DFT results

At the r²SCAN+U with the gap of HSE06, with independent particles level, SmMnAlO5 (space group Pbam) (gap: HSE06, wavelength: 248, period: 100, width: 30, height: 150) shows a film's refractive index n at 248 nm of 2.50 and a film's extinction coefficient k at 248 nm of 0.75.

At the r²SCAN, with independent particles level, CoRh2O4 (space group Fd-3m) (gap: own, wavelength: 248, period: 100, width: 30, height: 150) shows a film's refractive index n at 248 nm of 2.34 and a film's extinction coefficient k at 248 nm of 0.84.

According to r²SCAN with the gap of VASP's G₀W₀@r²SCAN, with independent particles, AlGaNiO4 (space group Imma, orthorhombic) (gap: G0W0, wavelength: 248, period: 100, width: 30, height: 150) has a film's refractive index n at 248 nm of 2.19 and a film's extinction coefficient k at 248 nm of 0.30.

According to r²SCAN with the gap of VASP's r²SCAN, with independent particles, Gd6O12W (space group R-3, rhombohedral) (gap: own, wavelength: 248, period: 100, width: 30, height: 150) has a film's refractive index n at 248 nm of 2.35 and a film's extinction coefficient k at 248 nm of 0.64.

At the r²SCAN with the gap of VASP's r²SCAN, with independent particles level, Ca2PtIrO6 (space group C2/m) (gap: own, wavelength: 248, period: 100, width: 30, height: 150) shows a film's refractive index n at 248 nm of 2.52 and a film's extinction coefficient k at 248 nm of 1.15.

According to r²SCAN with the gap of HSE06, with independent particles, CrCuS4Sn (space group Imma, orthorhombic) (gap: HSE06, wavelength: 248, period: 100, width: 30, height: 200) has a film's refractive index n at 248 nm of 2.68 and a film's extinction coefficient k at 248 nm of 1.41.

At the r²SCAN, with independent particles level, Ag3Ge (space group I4/mmm, tetragonal) (gap: HSE06, wavelength: 248, period: 100, width: 30, height: 150) shows a film's refractive index n at 248 nm of 1.28 and a film's extinction coefficient k at 248 nm of 1.77.

According to r²SCAN, with independent particles, Sb8Se3 (space group R-3m, rhombohedral) (gap: HSE06, wavelength: 248, period: 100, width: 30, height: 150) has a film's refractive index n at 248 nm of 0.92 and a film's extinction coefficient k at 248 nm of 2.31.

At the PBEsol, with independent particles level, CuTi (space group P4/nmm, tetragonal) (gap: HSE06, wavelength: 248, period: 100, width: 30, height: 150) shows a film's refractive index n at 248 nm of 1.19 and a film's extinction coefficient k at 248 nm of 2.45.

According to r²SCAN, with independent particles, Fe2MoAl (space group Fm-3m) (gap: HSE06, wavelength: 248, period: 100, width: 30, height: 300) has a film's refractive index n at 248 nm of 1.57 and a film's extinction coefficient k at 248 nm of 2.53.